Compound	System	Functional	Remark	Result
methylated amorphous SiO2 (a model of SiOCH), with 2.8 Si-CH3 and 1.4 OH per nm²	reaction O-H* + BuCHCH2 → O-(BuCHCH2·H)* (BuCHCH2 = 1-hexene), 1.45 nm² cell	r²SCAN+rVV10	one patch of a glass that a learned potential made; the slab may have a lower form	partial charge of the reacting O atom at the transition state from Bader analysis -1.49 e; partial charge of the reacting H atom at the transition state from Bader analysis 0.34 e
OH-terminated amorphous Al₂O₃ (7.2 OH nm⁻²)	reaction O-H* + MoF6 → O-MoF5* + HF at a full inhibitor layer of ethanol (bound by EtOH + OH* → C2H5O* + H2O; 5.4 per nm²), less one molecule per cell,, simulation cell cross-section 1.11 nm²	r²SCAN+rVV10	one patch of a glass that a learned potential made; the slab has a lower form	partial charge of the reacting O atom at the transition state from Bader analysis -1.36 e; partial charge of the reacting H atom at the transition state from Bader analysis 0.67 e; partial charge of the reacting Mo atom at the transition state from Bader analysis 3.08 e; partial charge of the reacting F atom at the transition state from Bader analysis -0.71 e
OH-terminated amorphous HfO₂ (6.7 OH nm⁻²)	reaction C2H2N3* + H* → triazole at a full inhibitor layer of 1,2,4-triazole (bound by triazole + OH* → C2H2N3* + H2O; 4.2 per nm²), simulation cell cross-section 1.19 nm²	r²SCAN+rVV10	one patch of a glass that a learned potential made; other bonds change too	partial charge of the reacting O atom at the transition state from Bader analysis -1.33 e; partial charge of the reacting H atom at the transition state from Bader analysis 0.57 e